[GGA-PBEsol] Fr₂PI₄Br (space group #107): C33 = 14.42 GPa, C44 = 6.71 GPa, maximum zone-centre vibrational frequency of the computational cell = 354.4 cm^-1, formation energy referenced to the I4mm phases of Fr₂PBr₅ and Fr₂PI₅ = 4.254 meV/atom, ν (Hill average) = 0.268, polycrystalline longitudinal sound velocity = 1.739 km s⁻¹
[N12] K2ZnSiTe4 (space group I-42m): C33 = 54.62 GPa, C44 = 8.03 GPa, maximum zone-centre vibrational frequency of the computational cell = 357.8 cm^-1, ν (Hill average) = 0.259, polycrystalline longitudinal sound velocity = 2.668 km s⁻¹, polycrystalline shear wave velocity = 1.522 km s⁻¹
[GGA-PBEsol] Ti₃VCN₃ (space group #160): C33 = 552.4 GPa, C44 = 228.3 GPa, ν (Hill average) = 0.219, polycrystalline longitudinal sound velocity = 10.18 km s⁻¹, polycrystalline shear wave velocity = 6.106 km s⁻¹, θD from elastic constants = 960.4 K
[GGA-PBEsol] Cu₂PS₄ (space group #121): C33 = 75.40 GPa, C44 = 29.46 GPa, ν (Hill average) = 0.343, polycrystalline longitudinal sound velocity = 4.338 km s⁻¹, polycrystalline shear wave velocity = 2.119 km s⁻¹, θD from elastic constants = 267.5 K
[GGA-PBEsol] palladium copper gallium phosphide Pd₄CuGaP (space group #123): C33 = 257.1 GPa, C44 = 54.47 GPa, ν (Hill average) = 0.355, polycrystalline longitudinal sound velocity = 5.140 km s⁻¹, polycrystalline shear wave velocity = 2.435 km s⁻¹, θD from elastic constants = 337.7 K
[GGA-PBEsol] LaYCu₂Ga₂ intermetallic (space group #164): C33 = 97.62 GPa, C44 = 29.74 GPa, polarization-averaged intraband plasma energy = 3.527 eV, in-plane Drude plasma frequency = 3.546 eV, intraband plasma energy for polarisation parallel to the c axis = 3.488 eV, directionally averaged resistivity–mean free path product = 16.41 10⁻¹⁶ Ω m²
[r²SCAN] yttrium hafnium boride YHf₂B₆ (space group #191): C33 = 428.9 GPa, C44 = 233.1 GPa, ν (Hill average) = 0.128, polycrystalline longitudinal sound velocity = 7.666 km s⁻¹, polycrystalline shear wave velocity = 5.009 km s⁻¹, θD from elastic constants = 745.3 K
[r²SCAN] 2H-YCuO₂ (space group #194): C33 = 289.6 GPa, C44 = 13.90 GPa, ν (Hill average) = 0.371
[GGA-PBEsol] Hf3C2N (space group P-3m1): C33 = 503.9 GPa, C44 = 209.0 GPa, ν (Hill average) = 0.192, polycrystalline longitudinal sound velocity = 6.305 km s⁻¹, polycrystalline shear wave velocity = 3.895 km s⁻¹, θD from elastic constants = 558.8 K
[r²SCAN] magnesium cerium cobalt phosphide MgCeCo₂P₂ (space group #164): C33 = 242.6 GPa, C44 = 86.44 GPa, ν (Hill average) = 0.254, polycrystalline longitudinal sound velocity = 6.130 km s⁻¹, polycrystalline shear wave velocity = 3.520 km s⁻¹, θD from elastic constants = 474.1 K
[GGA-PBEsol] ordered Ga₀.₂₅Al₀.₇₅As₀.₂₅Sb₀.₇₅ (space group #160): C33 = 111.5 GPa, C44 = 27.83 GPa, ν (Hill average) = 0.265, HV (empirical estimate) = 4.753 GPa, polycrystalline longitudinal sound velocity = 4.691 km s⁻¹, polycrystalline shear wave velocity = 2.651 km s⁻¹
[LDA] thallium aluminum hydride Tl₂AlH₅ (space group #123): C33 = 75.59 GPa, C44 = 15.23 GPa, ν (Hill average) = 0.303, polycrystalline longitudinal sound velocity = 2.757 km s⁻¹, polycrystalline shear wave velocity = 1.465 km s⁻¹, θD from elastic constants = 201.8 K